Simulation summary

Formula; System; Method; Remark; (0/-1) charge transition level above the Si VBM [eV]
Si dangling bond (backed by three O) with added O near the interface of SiO2 on Si(110); d_int = 4.3 Å (in a-SiO2, from interface #2); HISS; "one site in one model; a lower structure may be missing; the same calculation in HSE06 missed its lab check"; 0.28